First-principles data

Within HSE06 on r2SCAN geometries, an In atom (bonded to 5 O; 3.62 Å from the defect) at an O vacancy (charge +2; the missing O was bonded to 4 In; nearest metals In at 2.1 Å, In at 2.2 Å, In at 2.4 Å, In at 2.8 Å and In at 3.6 Å) in a-In-Zn-O (cation ratio In:Zn = 5:1) (remark: such values missed their lab check, which had only other elements; a learned potential made the glass) is found to have a ¹¹⁵In NQCC (C_Q) of 180 MHz. O/Pt(111) (O coverage 2.1 atoms/nm², lowest-energy site) was studied in rev-vdW-DF2, where its lowest of the three vibrational frequencies of O (host atoms fixed) equals 366 cm⁻¹, its middle of the three vibrational frequencies of O (host atoms fixed) equals 369 cm⁻¹ and its frozen-host frequency of the hardest of the three vibrational modes of the oxygen atom equals 425 cm⁻¹. Within transition-state theory on HSE06-D3(BJ)//r2SCAN+rVV10, trichloro(cyclopentadienyl)hafnium adsorbed on a full inhibitor layer of (dimethylamino)trimethylsilane (bound by SiMe3(NMe2) + H* → SiC3H9* + C2H7N; 2.8 per nm²) on amorphous SiO2 with 4.1 OH per nm² (1.45 nm² cell, gas at 10 Pa) (remark: not checked against measurements; one patch of a glass that a learned potential made; the slab has a lower form; with estimated vibrations) is found to have a log10 of the equilibrium fractional coverage by the intact molecule at 250 °C, ignoring reactions of -8.4. Within r²SCAN, LuNi2Ge2 [#139] is found to have a lattice parameter along the a axis of 3.9826 Å and a unit-cell parameter c of 9.7161 Å. the adsorbed Sn atom on suspended monolayer SnS with the puckered, black-phosphorus-like structure was studied in r2SCAN+rVV10+SOC (remark: such values missed their lab check), where its (+2/+1) defect level above the top of the valence band equals 0.54 eV, its (+2/+1) defect level below the bottom of the conduction band equals 1.25 eV, its Fermi-level position of the +2/+1 charge-state transition, with the vacuum level as zero equals -4.42 eV, its (+1/0) defect level above the top of the valence band equals 0.84 eV, its (+1/0) defect level below the bottom of the conduction band equals 0.94 eV and its Fermi-level position of the +1/0 charge-state transition, with the vacuum level as zero equals -4.12 eV. Within DD-PBE0 on r2SCAN geometries, calcium interstitial in amorphous Ta2O5 (charge state +2, averaged over cells) (remark: not checked against measurements; a learned potential made the glass) is found to have an Em for migration 10 Å away from the lowest-energy site of 2.57 eV. Within transition-state theory on r2SCAN+rVV10, the reaction C5H7O2* + H2O → Hacac + OH* at a full inhibitor layer of acetylacetone (enol) (bound by Hacac + OH* → C5H7O2* + H2O; 3.1 per nm²) on amorphous Ta2O5 surface with an OH density of 4.7 nm⁻² (1.27 nm² surface unit cell, gas-phase pressure of 10 Pa) (remark: this method missed its lab check on layers' densities and losses; one patch of a glass that a learned potential made; the slab has a lower form; the top comes before the co-reactant splits; with estimated vibrations) is found to have an activation energy for reaction out of the adsorbed state from the Arrhenius equation at 250 °C of 0.43 eV, a log10 of the prefactor of the reaction from the adsorbed state in s⁻¹ at 250 °C of 12.0, a base-10 logarithm of the unimolecular rate constant from the adsorbed state in s⁻¹ at 250 °C of 7.9, a log10(k_−1/s⁻¹) for the reverse step at 250 °C of 9.5 and a log10 of the reaction probability per surface collision at 250 °C of -6.5. Within DFT-LDA, zinc blende AlN with Zn on 33.3% of the cation sites and Ta on 16.7% of the cation sites (stress-free, one quasi-random Al24Zn16Ta8N48 cell) (remark: not checked against measurements) is found to have a unit-cell edge length a of 4.475 Å. Within B3LYP-D4/C-PCM, Si(NH2)(OH)2–N(SiH3)2 in aqueous solution (prior to attack on the bond marked by the dash) is found to have a Si–N distance to the leaving group of 1.724 Å. Within GGA-PBEsol, scandium- and fluorine-doped tetragonal HfO2 (space group P42/nmc) with Sc on 6.25% of the cation sites and F on 3.12% of the anion sites (zero external stress, random alloy modelled by one Hf30Sc2O62F2 SQS) (remark: the same calculation in r2SCAN+rVV10 missed its lab check) is found to have an energy relative to the polar orthorhombic Pca2_1 phase of 72.0 meV per formula unit. the gas-phase abstraction Ru(chd)(CO)3 + CH3 → Ru(cyclo[CH2CHCHCHCHCH])(CO)3 + CH4 (chd: 1,3-cyclohexadiene) was studied in ωB97X-D3(BJ), where its Hirshfeld charge q(Ru) in the first product equals 0.27 e, its r(C–H) for the bond formed in the second product equals 1.10 Å, its C–H Mayer bond order in the second product (new bond) equals 1.00 and its net charge on C in the second product from Hirshfeld population analysis equals -0.17 e. Within LAK on r2SCAN geometries, a Ga atom (bonded to 5 O; 3.76 Å from the defect) at an O vacancy holding one H (charge +1; as H on metal; the missing O was bonded to 1 Ga and 3 Zn; nearest metals Ga at 1.9 Å, Zn at 2.1 Å, Zn at 2.7 Å, Zn at 3.3 Å and Zn at 3.4 Å) in a-InGaZnO4 at a low density of 5.53 g/cm³ (remark: such values missed their lab check; a learned potential made the glass) is found to have a ⁷¹Ga NMR quadrupolar coupling parameter C_Q of -11.0 MHz.